DFT results

We ran HSE06 + Boltzmann transport with a constant mean free path on ZrNiBi [F-43m] (r2SCAN structure) (remark: the same calculation in r2SCAN missed its lab check) and found that its apparent carrier concentration from the magnitude of the mean Hall coefficient at 295 K is 2.60 ×10²² cm⁻³ and its Hall mobility at 295 K normalized to a 1 nm mean free path is 1.87 cm²/Vs. We ran r²SCAN + Boltzmann transport with a constant mean free path on orthorhombic LiSrGe₂ [Pnma, orthorhombic] (structure optimized with r2SCAN, axes chosen so that c > a > b) (remark: this method missed its lab check; so anisotropic that a polycrystal's value can lie far from the mean) and found that its apparent carrier concentration from the magnitude of the mean Hall coefficient at 295 K is 1.34 ×10²² cm⁻³ and its Hall mobility at 295 K normalized to a 1 nm mean free path is 1.47 cm²/Vs.